{"formula": "LiFe2F7", "sg": "C2/c", "xc": "PBE+U", "theoretical density [g/cm^3]": 2.94}
{"formula": "Co2Sr7O10", "sg": "No. 71", "xc": "r2SCAN", "theoretical density [g/cm^3]": 5.14, "ΔE vs. competing phases [meV atom⁻¹]": 38, "cohesion energy [eV per atom]": 5.19}
{"formula": "caesium metaphosphate (CsPO3)", "sg": "No. 62", "xc": "r2SCAN+rVV10", "theoretical density [g/cm^3]": 3.71, "ΔE vs. competing phases [meV atom⁻¹]": 19, "cohesion energy [eV per atom]": 5.05}
{"formula": "ordered Cs0.5Li0.5AsO3", "sg": "No. 5", "xc": "r2SCAN", "theoretical density [g/cm^3]": 3.54, "cohesion energy [eV per atom]": 4.12}